Task: estimate the LDA result for C$_{10}$H$_6$Tl$_2$F$_4$N$_4$ in #12 (at 4 GPa).
Answer: calculated E$_g$ 1.59 eV

Task: estimate the WC result for ScSH in #187.
Answer: formation energy -1.52 eV per atom

Q: What does GGA-PBEsol give for rhombohedral KNbO$_3$ (+1% biaxial strain in the (10-10) plane)?
A: The c-axis lattice parameter is 7.015 angstrom, the mass per unit volume is 4.604 g/cm³, the mean NN distance is 2.068 angstrom, the minimum distance from O to its nearest neighbors is 1.881 angstrom, the largest O–ligand distance in the first coordination shell is 2.174 angstrom and the out-of-plane strain ε$_⊥$ for the (10$\bar{1}$0) orientation is -0.794 %.
Measurements on unstrained KNbO3 (Amm2) find a density of 4.59 g/cm³ (298 K).

Q: What does HSE give for K$_2$Li$_2$TiSe$_4$ in #21?
A: The onset of the high-absorption region (α ≥ 10/μm) is 3.476 eV, the reflectance at 589 nm is 14.29 %, the index of refraction n for 589 nm light is 2.215, the extinction coefficient at 589 nm is 0.000, the index of refraction n for 193 nm light is 2.178 and the extinction coefficient at 193 nm is 1.140.

Q: What does r²SCAN+rVV10 give for Ga2STe2 in R-3m (on the lattice of Sb2STe2)?
A: The mean NN distance is 2.767 angstrom and the average nearest-neighbor distance at the 6-coordinate Ga site is 2.823 angstrom.

Task: estimate the r²SCAN result for Ta$_2$TiSiC$_4$ in #156.
Answer: electronic DOS in a window of about ±0.2 eV centered on the Fermi energy 0.456 states/eV per atom

Task: estimate the HSE12s result for Sb$_7$AlN$_4$P$_4$ in #156 (remark: doubtful: the gap is so narrow that the bands may be crossed or inverted).
Answer: calculated E$_g$^dir 0.367 eV

Task: estimate the LDA result for In2AlGa5P6Sb2 in Pm (remark: doubtful: it includes the strain energy of another functional's geometry).
Answer: formation energy -0.23 eV per atom